{"compound": "IrAgCuAl", "space_group": "F-43m", "method": "DFT-LDA", "lowest optical-branch frequency at the BZ center (negative for an imaginary mode) [cm⁻¹]": 137.1}
{"compound": "LiLaNBr", "space_group": "R3m", "method": "DFT (PBEsol)", "lowest optical-branch frequency at the BZ center (negative for an imaginary mode) [cm⁻¹]": 59.82, "mean clamped-ion dielectric constant": 5.598, "direction-averaged lattice contribution to the thermal conductivity at room temperature [W/m·K]": 3.548, "lattice thermal conductivity perpendicular to the c axis at room temperature [W/m·K]": 4.471, "lattice thermal conductivity in the c direction at room temperature [W/m·K]": 1.701, "mean phonon thermal conductivity κ_ph at room temperature, excluding phonon-isotope scattering [W/m·K]": 3.564}
{"compound": "Ba2RuH6", "space_group": "Fm-3m", "method": "HSE06 hybrid DFT", "lowest optical-branch frequency at the BZ center (negative for an imaginary mode) [cm⁻¹]": 100.5}
{"compound": "Ba3MgO", "space_group": "Pm-3m", "system": "+1% biaxial strain in the (001) plane", "method": "DFT (PBEsol)", "lowest optical-branch frequency at the BZ center (negative for an imaginary mode) [cm⁻¹]": 27.91}
{"compound": "CaMgZn2Al", "space_group": "I-4m2", "system": "+0.75% biaxial strain in the (001) plane", "method": "DFT (PBEsol)", "lowest optical-branch frequency at the BZ center (negative for an imaginary mode) [cm⁻¹]": 101.5}
{"compound": "Sc4TiVNi6", "space_group": "C2/m", "system": "at 15 GPa", "method": "r2SCAN meta-GGA", "lowest optical-branch frequency at the BZ center (negative for an imaginary mode) [cm⁻¹]": 50.08}
{"compound": "In3GaPSb3", "space_group": "R3m", "method": "r2SCAN meta-GGA", "lowest optical-branch frequency at the BZ center (negative for an imaginary mode) [cm⁻¹]": 30.17}
{"compound": "ordered Si0.5Ge0.5", "space_group": "Fmmm", "system": "at 2 GPa", "method": "r2SCAN meta-GGA", "lowest optical-branch frequency at the BZ center (negative for an imaginary mode) [cm⁻¹]": 117.1}
{"compound": "VS2", "space_group": "Pa-3", "method": "r2SCAN meta-GGA", "lowest optical-branch frequency at the BZ center (negative for an imaginary mode) [cm⁻¹]": 153.7}
{"compound": "Ba3HfZrTiO9", "space_group": "P3m1", "system": "+2% biaxial strain in the (0001) plane", "method": "r2SCAN meta-GGA", "lowest optical-branch frequency at the BZ center (negative for an imaginary mode) [cm⁻¹]": 70.42}
{"compound": "Zr5CN4", "space_group": "P-6m2", "method": "MACE-MPA-0 (machine-learned potential)", "lowest optical-branch frequency at the BZ center (negative for an imaginary mode) [cm⁻¹]": 52.91}
{"compound": "Mg2YSi2", "space_group": "P4/mmm", "system": "+0.8% biaxial strain in the (001) plane", "method": "DFT (PBEsol)", "lowest optical-branch frequency at the BZ center (negative for an imaginary mode) [cm⁻¹]": 142.2}